Simulation summary

a free-standing (010) film of 6 cation layers cut from polar orthorhombic (Pca21) ZrO2 (polar axis c, 2×1 cell, bare, doped with 1 Al for Zr and 1 interstitial H per 54 Å² cell, dopants in the outermost cation layer) was studied in LDA on r2SCAN+rVV10 geometries (remark: not checked against measurements), where its Al dopant formation energy with α-Al2O3 and H₂O as sources and monoclinic ZrO₂ as sink equals -0.918 eV per Al and its change in vacuum-level discontinuity on dopant incorporation (surface near the dopants minus remote surface) equals -0.89 eV.